DFT-PBEsol predicts that trigonal Fe-Ga compound Fe2Ga in P-3m1 has a smallest principal value of the phonon-limited resistivity tensor at 300 K of 6.05 μΩ·cm, a mean spin polarization of the phonon-limited electrical conductivity of 73 %, an abs(mean current spin polarization), e–ph scattering only of 73 % and a max. current spin polarization P_max over all directions (e–ph scattering only) of 73 %.

DFT-HSE06 gives monoclinic Bi2O9Se2 in C2/m a computed energy gap of 4.48 eV.

DFT-r2SCAN predicts that the (102) tetragonal AuCuSiTe4Zn surface in I-4 has a γ_surf of 0.29 J/m².

DFT-r2SCAN gives tetragonal ordered Cd0.2Zn0.8O in I-4 a bulk elastic modulus of 140 GPa.

DFT-r2SCAN gives tetragonal yttrium gallium selenide (Y4GaSe3) in I4/mmm a heat of formation of -1.77 eV per atom.

DFT-r2SCAN gives orthorhombic Fe6GeSe4Te4 in C222 a modulus of elasticity in shear of 12 GPa and a Young's modulus of elasticity of 30 GPa.

DFT-r2SCAN predicts that tetragonal Be2C3Si2 in I-4m2 has a total (electronic + ionic) dielectric constant of 12.6.

DFT-r2SCAN gives trigonal magnesium zinc beryllium nitride (MgZnBe4N4) in P-3m1 a crystallographic density D_x of 3.96 g/cm³, an energy relative to competing phases of 45 meV atom⁻¹ and an E_coh per atom of 4.73 eV per atom.

DFT-r2SCAN gives trigonal C2MoSc2Se in P-3m1 a heat of formation of -0.90 eV per atom.

r2SCANh gives rhombohedral BiFeO3 in R3c a maximum local magnetic moment of 3.88 μ_B, a J_s of 0.00 T and an energy change from FM to the most stable non-FM ordering of -219 meV per magnetic atom. In the lab, it shows an ordered moment of 3.8 μB (for Fe, approximate). In the lab, BiFeO3 (R3c) shows a saturation magnetisation of 0.01488 T (film, 298 K, weak ferromagnetism, maximum field 2387 kA/m).

DFT-r2SCAN predicts that monoclinic GeHfO8Ti2 in C2 has a crystallographic density D_x of 6.48 g/cm³, an energy relative to competing phases of 52 meV atom⁻¹ and an E_coh per atom of 6.55 eV per atom.

an optimally tuned hybrid (PBE-based, with a spin-orbit correction) predicts that ScGaAlN3 in Cc has a computed optimally tuned hybrid-functional separation between the lowest direct gap and the fundamental gap of 0.00 eV.

DFT-r2SCAN gives monoclinic calcium zinc phosphide (CaZnP2) in P21/m a net spin moment of 0.00 Bohr magnetons per atom.

r2SCAN+rVV10 predicts that a (11-21)-oriented surface of trigonal neodymium yttrium indium oxide (NdYIn2O6) in P31m (remark: may be polar) has a γ_surf of 1.59 J/m².

PBEsol with the coupling to phonons gives trigonal Ca-Hg-Pb compound Ca2Hg11Pb5 in P3m1 a Sommerfeld coefficient of 34.25 mJ/(mol K²).

DFT-HSE06 gives Be2Nb2O7 in P-1 an atomic volume of 11.5 Å3/atom.